DFT results

At the HSE level, an O vacancy with added S near the interface of amorphous HfO2 on amorphous In2O3 (2.0 Å into the amorphous HfO2 from interface 1) (remark: one site in one model; one charge is only metastable; this method missed its lab check) shows a (+4/+3) charge transition level above the VBM of amorphous In2O3 of 2.84 eV.